Simulation summary

With HSE06 ΔSCF on r²SCAN geometries, we obtain for a Zn atom (neighbours O at 2.08, 2.13, 2.15 and 2.15 Å; H at 1.58 Å; nearest metal Zn at 2.73 Å; 1.58 Å from the defect) at an O vacancy with one H 2.7 Å away (charge -1; as H on metal; the missing O was bonded to 1 In and 3 Zn; the metals nearest to the vacant site are In at 1.4 Å, Zn at 2.2 Å, Zn at 2.4 Å, Zn at 3.0 Å and In at 3.2 Å) in non-crystalline InGaZnO<sub>4</sub> (remark: not checked against measurements; a learned potential made the glass; metals trap two of the electrons, and in HSE06 such forms are almost never as stable as charge +1; includes a lasting rearrangement of the glass; without the cell's charged background, about 0.2 eV higher per unit of positive charge) a core-level Zn 2p binding-energy shift (relative to its element's mean in the defect-free film) of 0.12 eV.
Calculations on a Zn atom (neighbours O at 1.92, 1.94 and 1.98 Å; H at 1.79 Å; nearest metal Ga at 2.89 Å; 1.79 Å from the defect) at an O vacancy holding one H (charge -1; as H on metal; the missing O was bonded to 1 In, 1 Ga and 1 Zn; nearest metals Ga at 1.5 Å, In at 1.8 Å, Zn at 2.3 Å, In at 3.4 Å and Ga at 3.6 Å) in amorphous oxide with a metal composition of In:Ga:Zn = 1:4:1 with HSE06 ΔSCF on r²SCAN geometries (remark: not checked against measurements; a learned potential made the glass; metals trap two of the electrons, and in HSE06 such forms are almost never as stable as charge +1; without the cell's charged background, about 0.2 eV higher per unit of positive charge) yield a core-level Zn 2p binding-energy shift (relative to its element's mean in the defect-free film) of -0.20 eV.
Calculations on a Zn atom (neighbours O at 1.92, 2.03 and 2.07 Å; H at 1.60 Å; nearest metal Zn at 2.56 Å; 1.6 Å from the defect) at interstitial H (charge -1; as H on metal; nearest metals Zn at 1.6 Å, Zn at 1.8 Å, Ga at 2.9 Å, Zn at 3.2 Å and Zn at 3.3 Å) in amorphous ternary oxide containing gallium and zinc in a mole ratio of 1 to 1 with HSE06 ΔSCF on r²SCAN geometries (remark: not checked against measurements; a learned potential made the glass; usually not the lowest form at this charge; without the cell's charged background, about 0.2 eV higher per unit of positive charge) yield a core-level Zn 2p binding-energy shift (relative to its element's mean in the defect-free film) of -0.01 eV.
With r²SCAN ΔSCF, we obtain for a Zn atom (neighbours O at 1.96, 1.98 and 1.99 Å; H at 1.64 Å; nearest metal Zn at 2.97 Å; 1.64 Å from the defect) at interstitial H (charge -1; as H on metal; nearest metals Zn at 1.6 Å, Zn at 1.7 Å, Ga at 3.0 Å, Ga at 3.1 Å and Zn at 3.6 Å) in amorphous oxide with a metal composition of In:Ga:Zn = 1:1:4 (remark: not checked against measurements; a learned potential made the glass; usually not the lowest form at this charge; without the cell's charged background, about 0.2 eV higher per unit of positive charge) a core-level Zn 2p binding-energy shift (relative to its element's mean in the defect-free film) of -0.08 eV.
With HSE06 ΔSCF on r²SCAN geometries, we obtain for a Zn atom (neighbours O at 1.93, 1.95 and 1.97 Å; H at 1.64 Å; nearest metal Ga at 2.92 Å; 1.64 Å from the defect) at an O vacancy with one H 2.2 Å away (charge -1; as H on metal; the missing O was bonded to 2 Ga and 1 Zn; the metals nearest to the vacant site are Ga at 1.4 Å, Ga at 1.6 Å, Zn at 2.4 Å, Ga at 2.7 Å and Zn at 3.1 Å) in amorphous ternary oxide containing gallium and zinc in a mole ratio of 5 to 1 (remark: not checked against measurements; a learned potential made the glass; metals trap two of the electrons; without the cell's charged background, about 0.2 eV higher per unit of positive charge) a core-level Zn 2p binding-energy shift (relative to its element's mean in the defect-free film) of -0.22 eV.
Calculations on a Zn atom (with a share of the trapped electrons; neighbours O at 1.94, 1.98 and 2.09 Å; nearest metal In at 2.59 Å; 1.91 Å from the defect) at an O vacancy (charge 0; the missing O was bonded to 2 In, 1 Ga and 1 Zn; nearest metals In at 1.8 Å, Zn at 1.9 Å, In at 2.3 Å, Zn at 3.2 Å and Ga at 3.2 Å) in amorphous oxide with a metal composition of In:Ga:Zn = 1:3:2 with r²SCAN ΔSCF (remark: not checked against measurements; a learned potential made the glass; includes a lasting rearrangement of the glass) yield a core-level Zn 2p binding-energy shift (relative to its element's mean in the defect-free film) of -0.31 eV.
With LAK ΔSCF on r²SCAN geometries, we obtain for a Zn atom (neighbours O at 1.92, 1.95, 1.97 and 2.13 Å; nearest metal Zn at 2.69 Å; 2.83 Å from the defect) at interstitial H (charge +1; as a hydroxyl; nearest metals In at 2.7 Å, In at 2.8 Å, Zn at 2.8 Å, In at 2.9 Å and In at 3.1 Å) in amorphous ternary oxide containing indium and zinc in a mole ratio of 2 to 1 (remark: not checked against measurements; a learned potential made the glass; without the cell's charged background, about 0.2 eV higher per unit of positive charge) a core-level Zn 2p binding-energy shift (relative to its element's mean in the defect-free film) of 0.46 eV.
With r²SCAN ΔSCF, we obtain for a Zn atom (neighbours O at 1.85, 1.90 and 1.95 Å; nearest metal Ga at 2.85 Å; 2.48 Å from the defect) at an O vacancy (charge +2; the missing O was bonded to 2 Ga and 1 Zn; nearest metals Ga at 1.9 Å, Ga at 2.1 Å, Zn at 2.5 Å, Ga at 3.4 Å and Ga at 3.5 Å) in amorphous ternary oxide containing gallium and zinc in a mole ratio of 2 to 1 (remark: not checked against measurements; a learned potential made the glass; without the cell's charged background, about 0.2 eV higher per unit of positive charge) a core-level Zn 2p binding-energy shift (relative to its element's mean in the defect-free film) of 0.77 eV.
With PBEsol ΔSCF on r²SCAN geometries, we obtain for an As–Zn defect pair (As<sub>Ga</sub>–Zn<sub>Ga</sub>) in zinc-blende GaAs (charge +1, atom: Zn with 4 As at 2.42 to 2.48 Å, part of the defect) (remark: such values missed their lab check, which had only other elements; one k-point can split like atoms by about 0.3 eV) a core-level Zn 2p binding-energy shift (relative to Zn on Ga's site at charge -1) of 0.52 eV.
With r²SCAN ΔSCF, we obtain for a Zn atom (neighbours O at 1.88, 1.89 and 2.02 Å; nearest metal Zn at 2.97 Å; 2.39 Å from the defect) at an O vacancy (charge +2; the missing O was bonded to 2 In and 2 Zn; nearest metals Zn at 2.4 Å, In at 2.6 Å, Zn at 2.6 Å, In at 2.7 Å and In at 3.3 Å) in amorphous oxide with a metal composition of In:Ga:Zn = 5:1:3 (remark: not checked against measurements; a learned potential made the glass; includes a lasting rearrangement of the glass; without the cell's charged background, about 0.2 eV higher per unit of positive charge) a core-level Zn 2p binding-energy shift (relative to its element's mean in the defect-free film) of 0.92 eV.
Calculations on a Zn atom (bonded to 4 O at 1.97 to 2.18 Å; 4.5 Å from the defect's centre; 0.9 Å into the amorphous InGaZnO4 from the interface) at an O vacancy with 2 N in place of 2 O beside it (charge +6; 4.0 Å into the amorphous InGaZnO4 from the interface) in a stack of amorphous InGaZnO<sub>4</sub> capped with amorphous SiO<sub>2</sub> (model no. 2) with r²SCAN ΔSCF on HSE06 geometries (remark: atoms' shifts narrowly missed their lab check; one small model of the interface; includes a wider rearrangement of the stack; an unsure alignment; atoms move off their sites; the defect has rebonded away from its first site) yield a core-level Zn 2p binding-energy shift (relative to the same atom without the defect) of 1.67 eV.
With LAK ΔSCF on r²SCAN geometries, we obtain for a Zn atom (neighbours O at 1.85, 1.87 and 2.02 Å; nearest metal Zn at 2.80 Å; 2.31 Å from the defect) at an O vacancy (charge +2; the missing O was bonded to 1 Ga and 3 Zn; nearest metals Ga at 2.1 Å, Zn at 2.3 Å, Zn at 2.4 Å, Zn at 2.5 Å and Zn at 3.2 Å) in amorphous ternary oxide containing gallium and zinc in a mole ratio of 1 to 2 (remark: not checked against measurements; a learned potential made the glass; without the cell's charged background, about 0.2 eV higher per unit of positive charge) a core-level Zn 2p binding-energy shift (relative to its element's mean in the defect-free film) of 0.76 eV.
With r²SCAN ΔSCF on HSE06 geometries, we obtain for a Zn atom (bonded to 1 N at 1.88 Å and 2 O at 1.96 to 2.11 Å; bonded to the added N; 2.8 Å into the amorphous InGaZn4O7 from the interface) at an O vacancy with added N (charge -1; 2.1 Å into the amorphous InGaZn4O7 from the interface) in a stack of amorphous InGaZn<sub>4</sub>O<sub>7</sub> with an amorphous Al<sub>2</sub>O<sub>3</sub> overlayer (remark: atoms' shifts narrowly missed their lab check; one small model of the interface) a core-level Zn 2p binding-energy shift (relative to the same atom without the defect) of -0.81 eV.
With PBEsol ΔSCF on HSE06 geometries, we obtain for a Zn atom (bonded to 4 O at 1.83 to 2.08 Å; 4.0 Å from the defect's centre; 2.4 Å into the amorphous InGaZnO4 from the interface) at C on O's site with added H (charge +7; 4.6 Å into the amorphous InGaZnO4 from the interface) in a stack of amorphous InGaZnO<sub>4</sub> with an amorphous Al<sub>2</sub>O<sub>3</sub> overlayer (remark: atoms' shifts narrowly missed their lab check; one small model of the interface; includes a wider rearrangement of the stack; an unsure alignment; atoms move off their sites) a core-level Zn 2p binding-energy shift (relative to the mean line inside the amorphous InGaZnO4 without the defect) of 1.30 eV, an initial-state part of the Zn 2p shift (relative to the mean line inside the amorphous InGaZnO4 without the defect) of 1.21 eV and a final-state (screening) part of the Zn 2p shift (relative to the mean line inside the amorphous InGaZnO4 without the defect) of 0.09 eV.
With HSE06 ΔSCF on r²SCAN geometries, we obtain for a Zn atom (with a share of the trapped electrons; neighbours O at 1.94 and 1.99 Å; H at 1.88 Å; nearest metal Zn at 2.76 Å; 1.88 Å from the defect) at an O vacancy holding one H (charge -1; as H on metal; the missing O was bonded to 1 In and 2 Zn; nearest metals Zn at 1.8 Å, In at 2.4 Å, Zn at 2.4 Å, In at 3.4 Å and Zn at 3.7 Å) in amorphous ternary oxide containing indium and zinc in a mole ratio of 1 to 1 (remark: not checked against measurements; a learned potential made the glass; it may ionize in a larger cell; metals trap two of the electrons, and in HSE06 such forms are almost never as stable as charge +1; without the cell's charged background, about 0.2 eV higher per unit of positive charge) a core-level Zn 2p binding-energy shift (relative to its element's mean in the defect-free film) of -0.39 eV.
Calculations on a Zn atom (neighbours O at 1.87, 1.96 and 1.98 Å; nearest metal In at 3.19 Å; 2.28 Å from the defect) at an O vacancy (charge +2; the missing O was bonded to 2 In and 2 Zn; nearest metals Zn at 2.3 Å, In at 2.3 Å, In at 2.4 Å, Zn at 2.9 Å and Zn at 3.2 Å) in amorphous oxide with a metal composition of In:Ga:Zn = 1:1:2 with r²SCAN ΔSCF (remark: not checked against measurements; a learned potential made the glass; includes a lasting rearrangement of the glass; without the cell's charged background, about 0.2 eV higher per unit of positive charge) yield a core-level Zn 2p binding-energy shift (relative to its element's mean in the defect-free film) of 1.03 eV.